Si in Fd-3m, N_Si at the 90° Shockley partial, Burgers vector 1/6⟨112⟩, line along ⟨110⟩, glide plane (111), core structure: glide set, with the single-period reconstruction, one defect per 15.4 Å of line | HSE06 on r2SCAN geometries (remark: the same calculation in r2SCAN missed its lab check; the clean core has a lower form, which was corrected for) | binding energy to the dislocation (positive if they attract, Fermi level 0.1 eV above the valence band): 1.32 eV | binding energy to the dislocation (positive if they attract, Fermi level 0.98 eV above the valence band): 1.64 eV
CH3F* on Ir(100) | detailed balance with unit sticking on r2SCAN+rVV10//rev-vdW-DF2 (remark: the same calculation in rev-vdW-DF2 missed its lab check on binding energies) | log10 of the desorption rate constant in s⁻¹ (200 °C): 11.0 | log10 of the desorption rate constant in s⁻¹ (300 °C): 11.4 | log10 of the desorption rate constant in s⁻¹ (400 °C): 11.7
non-crystalline HfF4, reaction Hf* + 4 F* + 4 H2(g) → Hf vacancy + HfH4(g) + 4 HF(g) at a top Hf atom (originally bonded to 6 F), cell area 1.39 nm² | r2SCAN+rVV10 (remark: this method missed its lab check on which materials etch; one site of one small amorphous model) | overall reaction energy per atom removed: 12.62 eV
interstitial O atom in the vicinity of the a-La2O3/a-SiO2 interface, 3.2 Å from interface 1 in a-La2O3, coordinated by 4 La and 1 O in the +2 charge state and by 4 La in the -2 charge state | DFT-HSE06 (remark: one site in one model; includes a wider rearrangement of the stack; the defect moves or rebonds away from this site; not converged with the cell's size; its depth differs with its charge; this method missed its lab check) | transition level above valence band of amorphous La2O3 (+2/-2): 1.54 eV | transition level below conduction band of amorphous La2O3 (+2/-2): 3.19 eV | transition level above valence band of amorphous SiO2 (+2/-2): 3.65 eV | transition level below conduction band of amorphous SiO2 (+2/-2): 3.83 eV
Cu in Fm-3m, interstitial H paired with Ni substituting for Cu, periodic simulation cell of 108 sites | RPBE on rescaled r2SCAN geometries (remark: not checked against measurements) | binding energy (of the most stable configuration found, positive if they attract): 0.186 eV
4H polytype of SiC (P6₃mc) with thallium substituted for 6.25% of its silicon atoms (3.0×10²¹ dopants per cm³), neutral dopants periodically arranged on hexagonal sites (4 C neighbors, symmetry 3m), undoped lattice constants from r2SCAN, SOC omitted | HSE06 on r2SCAN geometries (remark: not checked against measurements; another form is close in energy, and other methods may prefer it) | magnetic moment per dopant: 0.78 μB | magnetic moment on Tl: 0.09 μB | magnetic moment on Tl's neighbors: 0.40 μB
coherent Rh(111)/Ru(0001) interface doped with Cu, substitutional Rh site, distance to interface 1.1 Å, area per solute atom 0.75 nm², surface unit cell ratio 1:1, rotation angle 0°, Ru strain -0.6% and -0.6% | DFT-r2SCAN (remark: not checked against measurements; an idealized interface, with no sites tried inside the Ru) | segregation energy from a substitutional site in bulk Rh (negative if bound): 0.20 eV
bilayer of GaSe-type In2SSe (S-In-In-Se from the bottom) on GaSe-type In2SSe (Se-In-In-S from the bottom) in AbbA AbbA stacking, sites labeled bottom to top, uppercase for anions and lowercase for cations | HSE06-D3(BJ) on r2SCAN+rVV10 geometries (remark: not checked against measurements; sensitive to the layer spacing, which this method didn't relax) | energy relative to AbbA BccB stacking: 139.11 meV per unit cell
wurtzite AlN, Ge–vacancy complex (Ge_Al–V_Al), charge -1, spin 1/2, about Cs symmetry, nucleus: Al with 4 N at 1.87 to 1.91 Å, 1.87 Å from the atom with the most spin | r2SCAN on HSE06 geometries (remark: the isotropic part lacks core polarization) | isotropic ²⁷Al hyperfine coupling a: -28.0 MHz | axial ²⁷Al hyperfine coupling b (A∥ = a + 2b): 0.79 MHz
V_O–H pair near the orthorhombic Hf0.5Zr0.5O2(100)/amorphous SiO2 heterointerface, offset 1.8 Å from interface no. 1 toward the interior of the orthorhombic Hf0.5Zr0.5O2 | DFT-r2SCAN (remark: one site in one model; the passivant doesn't stay bonded at the defect; a nearby site is lower; a lower state of another sort isn't counted; includes a wider rearrangement of the stack; its depth differs with its charge; the same calculation in HSE06 missed its lab check) | transition level above valence band of orthorhombic Hf0.5Zr0.5O2 (+3/+1): 2.67 eV
HfZrO4 in Pc, C on O's site next to C on O's site, polar orthorhombic phase, Hf and Zr in alternate (001) planes, charge +1, spin 1/2, on the O site with 2 Hf and 2 Zr at a mean 2.19 Å and the O site with 2 Hf and 2 Zr at a mean 2.19 Å, about C1 symmetry | DFT-HSE06 (remark: this charge is never the stable one) | net spin on all the C atoms: 0.52 electrons | net spin on all the Hf atoms: 0.03 electrons | net spin on all the O atoms: 0.18 electrons | net spin on all the Zr atoms: 0.27 electrons
gaseous SnEt2Cl, name: chlorodiethyltin | binary-encounter-Bethe (BEB) theory on Hartree-Fock orbitals with an ωB97M-V threshold (remark: this method missed its lab check) | peak total electron-impact ionization cross section: 18.3 Å²
adsorbed (CH3)2NNH2 splitting into adsorbed N(CH3)2 and NH2 on Mo(110) predosed with 2.3 (Cp) per nm², A = 1.75 nm² | harmonic transition-state theory on r2SCAN+rVV10//rev-vdW-DF2 (remark: the same calculation in rev-vdW-DF2 missed its lab check on clean surfaces' barriers; may be too fast, as any rise to the separated fragments isn't counted) | log10 of the forward rate constant in s⁻¹ (200 °C): 10.7 | log10 of the forward rate constant in s⁻¹ (300 °C): 11.2 | log10 of the forward rate constant in s⁻¹ (400 °C): 11.5
GeCl3⁺ channel of electron-impact ionization of gaseous Ge(allyl)Cl3, with loss of a neutral allyl radical and 2 e⁻ outgoing | CCSD(T)//ωB97X-D3(BJ) (remark: not checked against measurements) | thermochemical threshold energy at 0 K: 11.24 eV
TaC in Fm-3m, Na diffusing by the vacancy mechanism, replacing tantalum, with a tantalum-site vacancy as its partner | optB86b-vdW on r2SCAN geometries (remark: the same calculation in r2SCAN missed its lab check) | activation energy of diffusion at a fixed vacancy concentration: 5.51 eV
hydroxylated (-111) surface of monoclinic HfO2 (2.3 terminal OH/nm², 2.3 bridging OH/nm², 2.3 H2O/nm²), surface Hf atom (bonded to 7 O, and to F of the adsorbate; 2.4 Å below the adsorbate-free surface's top heavy atom) beside reacted XeF2 (split into Xe (with no bond to the surface) and 2 × F (on Hf)), coverage 0.76 × 10¹⁴ cm⁻² | r2SCAN on r2SCAN+rVV10 geometries (remark: other products may be lower) | Bader charge of Hf (ground state): 2.66 e | Bader charge of Hf (with the core hole, counting its charge): 2.80 e
vacant Ge site near the interface between a SiO2 layer and the underlying Si0.75Ge0.25(110) held at the in-plane lattice constant of Si, 4.8 Å from interface 1 on the Si0.75Ge0.25 side, at a site with 1 Ge and 3 Si nearest neighbours | HISS (remark: one site in one model; one charge is only metastable; a nearby site is lower; a lower state of another sort isn't counted; the same calculation in HSE06 missed its lab check) | transition level above valence band of Si0.75Ge0.25 (+1/0): -0.11 eV
clean Ge(111)-(2×2) with adatoms, reaction H2Se(g) → SeH* + H* (dissociative adsorption; SeH goes to the Ge adatom and H to the Ge rest atom) at an adatom and the nearest rest atom (bare Ge and bare Ge), surface supercell of 1.66 nm² | r2SCAN+rVV10 | length of the new Se-Ge bond in the product: 2.39 Å | length of the new H-Ge bond in the product: 1.54 Å
Pb2ZrTiO6 in R3m, K at the Ti position | DFT-r2SCAN (remark: this charge state isn't settled) | distance from the K atom to its nearest neighbour, O (charge -1): 2.43 Å | displacement of the K atom from the lattice site (charge -1): 0.79 Å | distance from the K atom to its nearest neighbour, O (charge -3): 2.24 Å | displacement of the K atom from the lattice site (charge -3): 0.25 Å
SiH2Cl on the PF3-modified CoSi2(111) slab (silicon termination, initial PF3 surface density 1.8 per nm²), A = 1.12 nm² | r2SCAN+rVV10//rev-vdW-DF2 (remark: the same calculation in rev-vdW-DF2 missed its lab check on clean surfaces) | formation energy (against SiH4(g), HCl(g) and H2(g)): -1.89 eV | change in adsorption energy from the clean surface (positive if weaker): 0.00 eV
a-InGaZnO4 (6.9 OH/nm²), band of the O-H stretch of hydrogen-bonded OH bonded to two Zn (one mode per cell) at the reacting site after the step O-H* + O-ZnEt* → (O)2Zn* + C2H6 (earlier: ZnEt2 binds at O-H and loses Et as C2H6), simulation cell of 1.2 nm² | DFT-PBEsol (remark: not checked against measurements; one small patch, and a learned potential made the glass; the product may have lower forms; rough, from few k-points) | infrared intensity (per cell, summed over both in-plane directions): 610 km/mol
Pd at the Σ5 (001) twist grain boundary in fcc Rh, area per solute atom of 0.72 nm² | DFT-r2SCAN (remark: not checked against measurements) | free-surface segregation energy from a substitutional site in bulk Rh (negative if bound) (solute at its most stable site on either fracture surface): -0.64 eV
Ru(0001) with no preadsorbed species, band of the antisymmetric deformation of CH3 bonded to N (the lower in wavenumber of 2 such; one mode per cell) at the reacting site after the step NMe2* → MeN=CH2* + H* (earlier: NMe2 is adsorbed alone), simulation cell of 1.0 nm² | rev-vdW-DF2 (remark: not checked against measurements; the product may have lower forms) | infrared intensity (per cell, field normal to the surface): 0.0 km/mol
zircon-type HfSiO4, Si–vacancy complex (Si_Hf–V_Hf), charge 0, spin 1, about C1 symmetry, nucleus: O with 1 Si at 1.70 Å and 1 Hf at 2.38 Å, 3.08 Å from the atom with the most spin | DFT-HSE06 | principal ¹⁷O hyperfine value (smallest in size): 44.2 MHz | principal ¹⁷O hyperfine value (middle in size): 45.5 MHz | principal ¹⁷O hyperfine value (largest in size): -151 MHz | core-polarization part of the isotropic ¹⁷O hyperfine coupling: 54.8 MHz
a-In-Zn-O (cation ratio In:Zn = 2:1), O atom (neighbours Zn at 2.05 Å (which has 4 O), In at 2.14 Å (5 O), In at 2.23 Å (6 O), In at 2.25 Å (5 O)), quenched sample no. 2, free of defects, convolved with a 1 eV broadening function, energies calibrated on the observed peak of ZnO | r2SCAN with half a core hole (remark: not checked against measurements; a learned potential made the glass) | peak cross-section of the O K-edge absorption (1st of 2 peaks): 1.18 Mb | peak cross-section of the O K-edge absorption (2nd of 2 peaks): 0.52 Mb
reaction Al(Me-amd)Cl2* → AlCl2* + Me-amd* on Al/Cu-terminated θ-CuAl2(101), Me-amd: N,N'-dimethylacetamidinate | harmonic transition-state theory on rev-vdW-DF2 (remark: this method missed its lab check on barriers) | log10 of the forward rate constant in s⁻¹ (200 °C): 8.5 | log10 of the forward rate constant in s⁻¹ (300 °C): 9.4 | log10 of the forward rate constant in s⁻¹ (400 °C): 10.1 | log10 of the reaction probability per collision from the gas (300 °C): 0.0
α-cristobalite SiO2(101) with 4.9 single silanols per nm², reaction O-SiH2(NHtBu)* + OH → O-SiH2(OH)* + NHtBu (ligand's substitution by a radical; following O-H* + SiH2(NHtBu)2 → O-SiH2(NHtBu)* + tBuNH2; the grafted Si is bonded to one O of the surface), 1.63 nm² cell | r2SCAN+rVV10 (remark: not checked against measurements) | reaction energy (from the separated reactants to the separated products): -0.73 eV | reaction energy (from the separated reactants to the separated products, at the best site found): -1.15 eV | reaction energy (from the separated reactants to the adsorbed products, before desorption): -1.63 eV | desorption energy of the gaseous product: 0.91 eV
ScAl in Pm-3m, Ag at the Sc position | DFT-r2SCAN | Bader charge of Ag: -1.10 e | magnetic moment of Ag: 0 μB | relaxation volume: -4.5 Å³ | shortest Ag-Al distance: 2.80 Å | shortest Ag-Sc distance: 3.35 Å
V_O close to the interface of SiO2 with unstrained Si0.25Ge0.75(001), 4.4 Å from interface 2 in a-SiO2, coordinated by 2 Si | DFT-HSE06 (remark: one site in one model) | net spin moment (charge state 0): 0.00 μB | shortest distance across the vacancy, Si-Si (charge state 0): 2.36 Å
MoC in P-6m2, Pt diffusing by the vacancy mechanism, replacing molybdenum, with a molybdenum-site vacancy as its partner | RPBE on r2SCAN geometries (remark: not checked against measurements; activation energies built on it missed their lab check) | migration barrier (within the (001) plane): 3.30 eV | upper bound on the migration barrier (in all three dimensions): 3.51 eV | top of the highest hop in which the guest moves (above the lowest guest-vacancy pair): 3.13 eV
H interstitial defect near the Al2SiO5–GaN(0001) interface, N-face (000-1) GaN against a-Al2SiO5, interface 2, 3.3 Å into the amorphous side, neighbours 1 O (charge +1) or 2 Al (charge -1) | TASK (remark: one site in one model; includes a wider rearrangement of the stack; not converged with the cell's size; the same calculation in HSE06 missed its lab check) | effective correlation energy U (charge 0): -4.19 eV
ZB GaAs, N–S complex (N_As–S_As), charge +1, atom: S with 4 Ga at 2.46 to 2.62 Å, part of the defect | r2SCAN ΔSCF (remark: such values missed their lab check, which had only other elements; one k-point can split like atoms by about 0.3 eV) | core-level S 2p binding-energy shift (relative to S on As's site at charge +1): -0.12 eV | initial-state part of the S 2p shift (relative to S on As's site at charge +1): -0.10 eV | final-state (screening) part of the S 2p shift (relative to S on As's site at charge +1): -0.02 eV